At the DFT (r2SCAN) level, Cs3BaSrBiO6 (C2) shows a bulk modulus of 60 GPa.